Simulation summary

We ran SOGGA on Sr$_{6}$Pt$_{2}$Au(11-20) surface in #162 (11.1 Å thick) (remark: doubtful: it includes the strain energy of another functional's geometry) and found that its specific surface energy is 0.64 J m⁻².
When Fe on the Mo site (next to 4 Mo and 4 W) in WMo$_{3}$ in #225 (16.7% Fe substitution) is calculated with BLYP, the calculated E$_{LUMO}$ − E$_{HOMO}$ is 0.000 eV.
We ran PBEsol on a (100) slab of Ca$_{4}$Sb$_{2}$N (approximately 10 Å thick, indexed in the ordered unit cell, with Ba on the outermost Ca sites) and found that its nearest-neighbor distance averaged over all atoms is 2.641 Å, its out-of-plane distance between the outermost atoms is 8.474 Å and its nearest-neighbour separation between a substitutional atom and the host film is 2.769 Å.
We ran HSE06 on the (11-20) surface of Cu3Al4 in R3m (5.5 Å film) (remark: doubtful: it includes the strain energy of another functional's geometry) and found that its specific surface energy is 1.07 J m⁻².
When a neutral Hf vacancy in HfIr$_{4}$Al$_{3}$ in #123 (32-site supercell, all Δμ = 0 relative to the elemental phases) is calculated with HSE06 (remark: doubtful: it includes the strain energy of another functional's geometry), the defect formation enthalpy ΔH$_{f}$ is 3.97 eV.
We ran HSE06 on the (001) surface of VMo2 in Cmcm (13.0 Å film) and found that its vacuum work function is 4.56 eV.
When Re on the W site in scheelite-type barium tungstate in #88 (1-in-4 replacement) is calculated with LDA, the calculated widest gap in the density of states around E$_{F}$ is 3.330 eV and the calculated E$_{LUMO}$ − E$_{HOMO}$ is 0.204 eV.
We ran MACE-MPA-0 (machine-learned potential) on Sc6WSb2 in P-62m and found that its elastic stiffness coefficient c$_{44}$ is 46.31 GPa, its Poisson's ratio ν$_{H}$ in the Hill approximation is 0.269, its longitudinal acoustic velocity (polycrystalline average) is 4.271 km/s, its polycrystalline shear wave velocity is 2.400 km/s and its θ$_{D}$^el is 280.4 K.
We ran PBEsol on ZrNb$_{3}$N$_{4}$ in #187 and found that its density of states within about 0.2 eV of the Fermi energy is 0.213 states/eV per atom, its Hill-averaged shear modulus G$_{H}$ is 197.4 GPa, its Young's modulus (Voigt–Reuss–Hill average) is 491.1 GPa, its elastic stiffness coefficient c$_{11}$ is 589.9 GPa, its elastic stiffness coefficient c$_{12}$ is 195.2 GPa and its elastic stiffness coefficient c$_{13}$ is 164.9 GPa.
We ran PBEsol on Zr4PtGa in I422 and found that its cell volume per atom is 19.7 Å³/atom.
We ran PBEsol on Ta$_{3}$Mo$_{4}$(001) surface in #139 (11.2 Å thick) and found that its specific surface energy is 4.20 J m⁻².
We ran PBEsol on YAuO$_{2}$ in #194 and found that its cell volume per atom is 16.2 Å³/atom.
We ran revTPSS on La$_{2}$Y$_{2}$Al$_{3}$Ga in #115 (remark: doubtful: it includes the strain energy of another functional's geometry) and found that its LaYAl$_{2}$–LaYGa$_{2}$ mixing energy (Fm-3m endmembers as reference) is 5.655 meV/atom.
When a neutral Mg vacancy in MgY$_{2}$SiO$_{6}$ in #148 (40-atom supercell) is calculated with r2SCAN, the mean outward relaxation of the nearest neighbours around the defect is 0.071 Å and the displacement d$_{max}$ of the most displaced host atom is 0.569 Å.
When the (11-20) surface of HfTiV2N4 in R3m (4.5 Å film) is calculated with PBEsol+DMFT, the calculated energy gap is 0.00 eV.
We ran r2SCAN on ScPdP(10-10) surface in #189 (17.0 Å thick) and found that its density of states within about 0.2 eV of the Fermi energy is 0.426 states/eV per atom.